First-principles data

Ge(100)-(2×1) surface made up of H–Ge–Ge–OH dimers with all OH groups on one side of the row, band of the antisymmetric C-H stretch of CH3 bonded to N (the highest in wavenumber of 3 such; one mode per cell) at the reacting site after the step O-H* + Hf(NEtMe)4 → O-Hf(NEtMe)3* + HNEtMe, 1.3 nm² cell / PBEsol (remark: not checked against measurements; the product may have lower forms; rough, from few k-points) / in-plane infrared intensity I$_x$ + I$_y$ per cell 17 km/mol
bare (0001) surface of α-Al$_2$O$_3$, band of the rock of CH3 bonded to N (the 2nd highest in wavenumber of 3 such; one mode per cell) at the reacting site after the step SiMe3(NMe2) → SiMe3* + NMe2*, 1.4 nm² cell / PBEsol (remark: not checked against measurements; the product may have lower forms; rough, from few k-points) / in-plane infrared intensity I$_x$ + I$_y$ per cell 1.2 km/mol
β-phase Si$_3$N$_4$ (0001) surface with areal densities of 6.0 NH$_2$/nm² and 6.0 NH/nm², band of the scissor of NH2 bonded to Hf and Si (the lower in wavenumber of 2 such; 2 modes per cell) at the reacting site after the step N-H* + Hf(OMe)4 → N-Hf(OMe)3* + MeOH, 1.5 nm² cell / r2SCAN+rVV10 (remark: not checked against measurements; the product may have lower forms) / IR intensity per cell from the dynamic dipole normal to the surface 34 km/mol
amorphous SiO$_2$ with 4.1 OH/nm², band of the bend of OH bonded to Si (the lower in wavenumber of 2 such; one mode per cell) at the reacting site after the step O-SiHCl2* + H2O → O-SiHCl(OH)* + HCl (earlier: SiHCl3 binds at O-H and loses Cl as HCl), 1.5 nm² cell / PBEsol (remark: not checked against measurements; one small patch, and a learned potential made the glass; the product may have lower forms) / IR intensity per cell from the dynamic dipole normal to the surface 4.4 km/mol
hydroxylated ($\bar{1}$11)-oriented monoclinic HfO$_2$ surface with 2.3 × 10¹⁴ terminal and 2.3 × 10¹⁴ bridging OH per cm², band of the symmetric Si-C stretch of CH3 bonded to Si (one mode per cell) at the reacting site after the step O-H* + SiMe3(NMe2) → O-SiMe3* + HNMe2, 1.3 nm² cell / r2SCAN+rVV10 (remark: not checked against measurements; the product may have lower forms) / IR intensity per cell from the dynamic dipole normal to the surface 0.0 km/mol
AlN(10-10), with one NH2 on each top Al and one H on each top N, band of the C-H stretch of CH3 bonded to N (the 3rd highest in wavenumber of 3 such; 2 modes per cell) at the reacting site after the step N-H* + Hf(NEtMe)4 → N-Hf(NEtMe)3* + HNEtMe, 0.9 nm² cell / PBEsol (remark: not checked against measurements; the product may have lower forms) / IR intensity per cell from the dynamic dipole normal to the surface 6.2 km/mol
Si(001)-(2×1):H surface (termination intact outside the sites involved), band of the bend of SiH bonded to Ge and two Si (2 modes per cell) at the reacting site after the step GeH4(g) → GeH3* + H* (at the two atoms of one dimer (bare Si and bare Ge)), 2.4 nm² cell / r2SCAN+rVV10 (remark: not checked against measurements; this method's intensities are noisy on Si and Ge, and weak ones by twofold or more; the product may have lower forms) / IR intensity per cell from the dynamic dipole normal to the surface 0.7 km/mol
amorphous InGaZnO$_4$ with 6.9 OH/nm², band of the bend of OH bonded to Ga and In (the 2nd highest in wavenumber of 3 such; one mode per cell), 1.2 nm² cell / PBEsol (remark: not checked against measurements; one small patch, and a learned potential made the glass) / IR intensity per cell from the dynamic dipole normal to the surface 7.9 km/mol
Si$_{0.5}$Ge$_{0.5}$(100)-(2×1):H (one H bonded to each dimer atom), band of the Si-H stretch of SiH bonded to three Ge (mixed with the Si-H stretch of SiH bonded to two Ge and Si; one mode per cell) at the reacting site before the step Si-H* + Hf(NMe2)4 → Si-Hf(NMe2)3* + HNMe2, 1.2 nm² cell / r2SCAN+rVV10 (remark: not checked against measurements; this method's intensities are noisy on Si and Ge, and weak ones by twofold or more; one random arrangement of the alloy) / IR intensity per cell from the dynamic dipole normal to the surface 8.4 km/mol
GaN(10-10), with one NH2 on each top Ga and one H on each top N, band of the symmetric N-H stretch of weakly hydrogen-bonded NH2 bonded to Ga (6 modes per cell), 1.0 nm² cell / r2SCAN+rVV10 (remark: not checked against measurements) / IR intensity per cell from the dynamic dipole normal to the surface 0.1 km/mol
clean Ru(0001) surface, band of the rock of CH2 bonded to C and S (mixed with the rock of CH3 bonded to C; one mode per cell) at the reacting site after the step EtSH → SEt* + H* (EtSH dissociates at a bond to H), 1.0 nm² cell / rev-vdW-DF2 (remark: not checked against measurements; the product may have lower forms) / IR intensity per cell from the dynamic dipole normal to the surface 0.0 km/mol
hydrogen-terminated diamond (111) surface with one H on each surface C, band of the C-H stretch of CH bonded to three C (one mode per cell) at the reacting site before the step C-H* + HfCl4 → C-HfCl3* + HCl, 0.9 nm² cell / rev-vdW-DF2 (remark: not checked against measurements) / IR intensity per cell from the dynamic dipole normal to the surface 13 km/mol